Computed values

compound, space group, method, result
cubic RbBH4, F-43m, r2SCAN meta-GGA, occupation n_4p per Rb atom 6.0; mean energy of the filled rubidium 4p states measured from the valence band edge -8.02 eV; occupation n_2p per B atom 2.9; mean energy of the filled boron 2p states measured from the valence band edge -0.35 eV; occupation n_1s per H atom 1.0; mean energy of the filled hydrogen 1s states measured from the valence band edge -1.53 eV
monoclinic CuNiO12V4, "C2, #5", r2SCAN+U, occupation n_3d per Cu atom 9.1; mean energy of the filled copper 3d states measured from the valence band edge -3.25 eV; occupation n_3d per Ni atom 8.1; mean energy of the filled nickel 3d states measured from the valence band edge -2.30 eV; occupation n_3d per V atom 2.9; mean energy of the filled vanadium 3d states measured from the valence band edge -3.47 eV
tetragonal AuBe2Pt3, "P4/mmm, #123", r2SCAN meta-GGA, occupation n_5d per Pt atom 9.0; occupied Pt 5d band centre relative to E_F -3.70 eV; occupation n_5d per Au atom 9.7; occupied Au 5d band centre relative to E_F -4.20 eV
monoclinic InLiPaSe3, "P21/m, #11", r2SCAN+rVV10, occupation n_4p per Se atom 4.5; mean energy of the filled selenium 4p states measured from the valence band edge -3.03 eV